Simulation summary

Calculations on InIr2Y3 (P4/mmm) with r²SCAN yield a mean atoms-in-molecules (AIM) basin volume for Y of 15.1 Å³, a mean atoms-in-molecules (AIM) basin volume for Ir of 27.5 Å³ and a mean atoms-in-molecules (AIM) basin volume for In of 33.3 Å³.

Calculations on TiTeSe (P3m1) with r2SCAN+rVV10 yield an average Bader charge of Ti of 1.58 e, an average Bader charge of Te of -0.66 e and an average Bader charge of Se of -0.93 e.

With r²SCAN, we obtain for LaAgBiO (P4/nmm) a DOS at EF with SOC of 0.27 per eV per atom.

Calculations on 12R-lead(II) iodide (R-3m) with r2SCAN+rVV10 yield an electron effective mass mn* (density of states) of 0.49 m0, an effective DOS Nc (T = 300 K) of 8.7e+18 cm^-3, an energy separation to the next conduction band of 0.03 eV, an effective mass of holes of 1.1 m0, a mh* (DOS) of 1.1 m0 and a 300 K effective density of valence-band states NV of 2.9e+19 cm^-3.

With r²SCAN, we obtain for Dy4Bi2S9 (Pnma) (remark: 4f levels left out) a calculated smallest direct gap of 1.30 eV, a calculated band gap including spin-orbit coupling of 1.24 eV and a calculated lowest direct bandgap including spin-orbit interaction of 1.28 eV.

With r²SCAN, we obtain for EuLa2Si2 (P4/mbm) a real part of the dielectric function at 633 nm of 2.5 and a dielectric loss factor ε″ at 633 nm wavelength of 18.

With r2SCAN+rVV10, we obtain for C12H8ClNO2S2 (P-1) a mean atoms-in-molecules (AIM) basin volume for C of 10.6 Å³, a mean atoms-in-molecules (AIM) basin volume for H of 6.3 Å³, a mean atoms-in-molecules (AIM) basin volume for O of 15.4 Å³, a mean atoms-in-molecules (AIM) basin volume for N of 7.1 Å³, a mean atoms-in-molecules (AIM) basin volume for S of 24.2 Å³ and a mean atoms-in-molecules (AIM) basin volume for Cl of 28.9 Å³.

With r²SCAN, we obtain for AuPtCaSb2 (P21/m) a g(EF) of 0.26 per eV per atom.

With GW (G₀W₀@r2SCAN), we obtain for barium cobalt niobate (Ba3CoNb2O9) (P-3m1) a calculated smallest direct gap of 2.53 eV, a calculated band gap including spin-orbit coupling of 2.39 eV, a QP weight at the VBM of 0.65 and a Z factor at the conduction band edge of 0.70.

Calculations on CrAgCs2Br6 (Fm-3m) with r2SCAN+U+rVV10 yield an average on-site plus induced spin moment μs per Cr of 3 Bohr magnetons.

With r²SCAN, we obtain for Au3AgLa4 (Pmm2) a La 5d partial density of states at the Fermi level per eV per La atom of 0.85, a La 4f partial density of states at the Fermi level per eV per La atom of 0.10, an Ag 4d partial density of states at the Fermi level per eV per Ag atom of 0.033 and an Au 5d partial density of states at the Fermi level per eV per Au atom of 0.043.

Calculations on Sb-121 Mossbauer data on Pt8Y2Sb (Amm2) with r²SCAN yield a chemical isomer shift of antimony with respect to InSb of 2.13 mm/s, a quadrupolar coupling constant at the Sb nucleus of 5.51 mm/s, a principal EFG component Vzz at the Sb site of -12.6 ×10²¹ V/m² and an EFG asymmetry (Sb) of 0.61.

Calculations on SrTeF6 (C2/m) with r²SCAN yield a ρ of 4.37 g/cm3.

With r²SCAN, we obtain for PuTh3Sr4N8 (R-3m) an absolute local spin moment on Pu including SOC of 3.53 Bohr magnetons and a total spin moment M_spin with spin–orbit coupling (SOC) of 3.85 μB per formula unit.

With r²SCAN, we obtain for FeIr5 (P-62m) a formation energy of -0.02 eV atom⁻¹.

Calculations on Ga2Mg2Ca2Ba (R-3m) with r²SCAN yield a C_abs/V of a small sphere in water (400–700 nm) of 18 μm²/μm³ and a C_abs/V of a small sphere in water (700–1350 nm) of 5.4 μm²/μm³.